Calculated properties

At the LAK on r²SCAN geometries level, a Ga atom (bonded to 4 O; to 5 O without the defect; 2.18 Å from the defect) at an O vacancy (charge +2; the missing O was bonded to 3 Ga; nearest metals Ga at 2.2 Å, Ga at 2.5 Å, Ga at 2.6 Å, Ga at 3.1 Å and Zn at 3.1 Å) in Ga-Zn-O in the amorphous phase (Ga:Zn at. ratio 5:1) (remark: such values missed their lab check; a learned potential made the glass) shows a quadrupole coupling C_Q of ⁷¹Ga of -29.6 MHz.
According to r²SCAN with semicore states, a Ga atom (bonded to 5 O at 1.89 to 2.00 Å) in amorphous In-Ga oxide (In:Ga = 1:5) (defect-free, quenched sample 6) (remark: such values missed their lab check; a learned potential made the glass) has a quadrupole coupling C_Q of ⁷¹Ga of 13.9 MHz.
At the LAK on r²SCAN geometries level, a Ga atom (bonded to 4 O at 1.79 to 1.89 Å) in amorphous In-Ga oxide (In:Ga = 1:2) (defect-free, quenched sample 8) (remark: such values missed their lab check; a learned potential made the glass) shows a quadrupole coupling C_Q of ⁷¹Ga of -14.1 MHz.
According to r²SCAN, a Ga atom (bonded to 4 O; 3.95 Å from the defect) at interstitial H (charge -1; as a hydroxyl; nearest metals Ga at 2.4 Å, In at 2.8 Å, Zn at 2.9 Å, Zn at 3.0 Å and Ga at 3.6 Å) in amorphous In-Ga-Zn-O (In:Ga:Zn = 3:2:1) (remark: such values missed their lab check; a learned potential made the glass; it may ionize in a larger cell; metals trap two of the electrons, and in HSE06 such forms are almost never as stable as charge +1; includes a lasting rearrangement of the glass) has a quadrupole coupling C_Q of ⁷¹Ga of 9.4 MHz and a field-gradient asymmetry η of 0.59.
At the LAK on r²SCAN geometries level, a Ga atom (bonded to 4 O; 3.53 Å from the defect) at interstitial H (charge -1; as H on metal; nearest metals Ga at 1.5 Å, Ga at 2.5 Å, Ga at 2.8 Å, Ga at 3.0 Å and Ga at 3.1 Å) in Ga-Zn-O in the amorphous phase (Ga:Zn at. ratio 2:1) (remark: such values missed their lab check; a learned potential made the glass; usually not the lowest form at this charge) shows a quadrupole coupling C_Q of ⁷¹Ga of -15.4 MHz.
At the HSE06 on r²SCAN geometries level, a Ga atom (bonded to 4 O; 2.41 Å from the defect) at an O vacancy holding one H (charge -1; as H on metal; the missing O was bonded to 1 In, 1 Ga and 1 Zn; nearest metals Ga at 1.7 Å, Zn at 1.7 Å, In at 2.4 Å, Ga at 2.6 Å and In at 2.9 Å) in am-InGaZnO4 (remark: such values missed their lab check; a learned potential made the glass; it may ionize in a larger cell; metals trap two of the electrons, and in HSE06 such forms are almost never as stable as charge +1) shows a quadrupole coupling C_Q of ⁷¹Ga of 18.8 MHz.
According to r²SCAN with semicore states, a Ga atom (bonded to 4 O at 1.82 to 1.88 Å) in amorphous In-Ga-Zn-O (In:Ga:Zn = 4:1:1) (defect-free quenched configuration #7) (remark: such values missed their lab check; a learned potential made the glass) has a quadrupole coupling C_Q of ⁷¹Ga of 12.2 MHz.
At the LAK on r²SCAN geometries level, a Ga atom (neighbours O at 1.85, 1.87, 2.03 and 2.08 Å; H at 1.80 Å; nearest metal In at 3.20 Å; 1.8 Å from the defect) at an O vacancy holding one H (charge -1; as H on metal; the missing O was bonded to 2 In and 1 Ga; nearest metals Ga at 1.9 Å, In at 2.2 Å, In at 2.3 Å, In at 3.0 Å and In at 3.6 Å) in In-Ga-O in the amorphous phase (In:Ga at. ratio 2:1) (remark: such values missed their lab check; a learned potential made the glass; it may ionize in a larger cell; metals trap two of the electrons, and in HSE06 such forms are almost never as stable as charge +1; includes a lasting rearrangement of the glass) shows a quadrupole coupling C_Q of ⁷¹Ga of -12.8 MHz and a field-gradient asymmetry η of 0.80.
According to LAK on r²SCAN geometries, a Ga atom (bonded to 5 O; 3.64 Å from the defect) at an O vacancy with one H 2.9 Å away (charge -1; as H on metal; the missing O was bonded to 1 In and 2 Ga; the metals nearest to the vacant site are Ga at 1.4 Å, Ga at 1.6 Å, In at 2.2 Å, Ga at 2.8 Å and Ga at 3.5 Å) in amorphous In-Ga-Zn oxide (In:Ga:Zn = 2:3:1) (remark: such values missed their lab check; a learned potential made the glass; metals trap two of the electrons, and in HSE06 such forms are almost never as stable as charge +1) has a quadrupole coupling C_Q of ⁷¹Ga of -15.0 MHz.
According to HSE06 on r²SCAN geometries, a Ga atom (bonded to 4 O; 2.41 Å from the defect) at interstitial H (charge +1; as a hydroxyl; nearest metals Ga at 2.3 Å, Ga at 2.4 Å, Ga at 2.7 Å, Ga at 2.8 Å and In at 2.9 Å) in In-Ga-O in the amorphous phase (In:Ga at. ratio 1:1) (remark: such values missed their lab check; a learned potential made the glass) has a quadrupole coupling C_Q of ⁷¹Ga of -15.0 MHz.
At the r²SCAN level, a Ga atom (bonded to 5 O; 3.85 Å from the defect) at interstitial H (charge -1; as H on metal; nearest metals Zn at 1.8 Å, In at 2.0 Å, Zn at 2.6 Å, Ga at 2.8 Å and Ga at 2.9 Å) in amorphous In-Ga-Zn-O (In:Ga:Zn = 1:3:2) (remark: such values missed their lab check; a learned potential made the glass; usually not the lowest form at this charge) shows a quadrupole coupling C_Q of ⁷¹Ga of 4.6 MHz and a field-gradient asymmetry η of 0.86.
According to r²SCAN with semicore states, a Ga atom (bonded to 4 O at 1.82 to 1.95 Å) in amorphous In-Ga-Zn-O (In:Ga:Zn = 1:4:1) (defect-free quenched configuration #7) (remark: such values missed their lab check; a learned potential made the glass) has a quadrupole coupling C_Q of ⁷¹Ga of -18.5 MHz.
At the r²SCAN level, a Ga atom (with a share of the trapped electrons; neighbours O at 1.88, 1.88 and 1.93 Å; nearest metal Ga at 2.56 Å; 1.51 Å from the defect) at an O vacancy (charge 0; the missing O was bonded to 2 In and 2 Ga; nearest metals Ga at 1.5 Å, Ga at 1.7 Å, In at 2.5 Å, In at 2.7 Å and In at 3.6 Å) in In-Ga-O in the amorphous phase (In:Ga at. ratio 3:1) (remark: such values missed their lab check; a learned potential made the glass) shows a quadrupole coupling C_Q of ⁷¹Ga of 22.6 MHz and a field-gradient asymmetry η of 0.84.
At the LAK on r²SCAN geometries level, a Ga atom (bonded to 4 O; 3.66 Å from the defect) at an O vacancy (charge +2; the missing O was bonded to 3 Ga; nearest metals Ga at 2.2 Å, Ga at 2.5 Å, Ga at 2.5 Å, Ga at 3.0 Å and Ga at 3.6 Å) in am-Ga2O3 (remark: such values missed their lab check; a learned potential made the glass; the sign means little, as η is near 1) shows a quadrupole coupling C_Q of ⁷¹Ga of -15.9 MHz.
At the LAK on r²SCAN geometries level, a Ga atom (with a share of the trapped electrons; neighbours O at 1.83, 1.87 and 1.92 Å; nearest metal Zn at 2.48 Å; 1.68 Å from the defect) at an O vacancy (charge 0; the missing O was bonded to 1 Ga and 2 Zn; nearest metals Zn at 1.4 Å, Ga at 1.7 Å, Zn at 1.9 Å, Ga at 3.1 Å and Ga at 3.4 Å) in amorphous Ga-Zn oxide (Ga:Zn = 1:1) (remark: such values missed their lab check; a learned potential made the glass) shows a quadrupole coupling C_Q of ⁷¹Ga of -14.6 MHz and a field-gradient asymmetry η of 0.80.
At the HSE06 on r²SCAN geometries level, a Ga atom (bonded to 4 O; 3.76 Å from the defect) at an O vacancy holding two H (charge 0; as two H on metals; the missing O was bonded to 4 Zn; nearest metals Zn at 1.6 Å, Zn at 1.8 Å, Zn at 2.3 Å, Zn at 2.6 Å and Zn at 3.4 Å) in amorphous Ga-Zn oxide (Ga:Zn = 1:2) (remark: such values missed their lab check; a learned potential made the glass) shows a quadrupole coupling C_Q of ⁷¹Ga of 16.8 MHz.
According to r²SCAN, a Ga atom (bonded to 4 O; 3.99 Å from the defect) at interstitial H (charge -1; as a hydroxyl; nearest metals Zn at 2.5 Å, Zn at 2.5 Å, In at 2.7 Å, Ga at 2.7 Å and Zn at 3.2 Å) in amorphous In-Ga-Zn oxide (In:Ga:Zn = 2:1:3) (remark: such values missed their lab check; a learned potential made the glass; it may ionize in a larger cell; metals trap two of the electrons, and in HSE06 such forms are almost never as stable as charge +1; the sign means little, as η is near 1) has a quadrupole coupling C_Q of ⁷¹Ga of 12.3 MHz and a field-gradient asymmetry η of 0.92.
At the HSE06 on r²SCAN geometries level, a Ga atom (bonded to 4 O; 3.20 Å from the defect) at an O vacancy with one H 2.2 Å away (charge -1; as H on metal; the missing O was bonded to 1 In and 3 Zn; the metals nearest to the vacant site are Zn at 1.5 Å, In at 1.9 Å, Zn at 2.4 Å, Zn at 2.5 Å and Zn at 3.7 Å) in amorphous In-Ga-Zn-O (In:Ga:Zn = 2:1:2) (remark: such values missed their lab check; a learned potential made the glass; metals trap two of the electrons, and in HSE06 such forms are almost never as stable as charge +1; the sign means little, as η is near 1) shows a quadrupole coupling C_Q of ⁷¹Ga of 19.2 MHz.
At the LAK on r²SCAN geometries level, a Ga atom (bonded to 4 O; 3.32 Å from the defect) at an O vacancy (charge +2; the missing O was bonded to 2 In and 2 Zn; nearest metals Zn at 1.8 Å, In at 2.3 Å, In at 2.3 Å, Zn at 2.8 Å and Ga at 3.3 Å) in amorphous In-Ga-Zn-O (In:Ga:Zn = 1:1:2) (remark: such values missed their lab check; a learned potential made the glass) shows a quadrupole coupling C_Q of ⁷¹Ga of -15.9 MHz.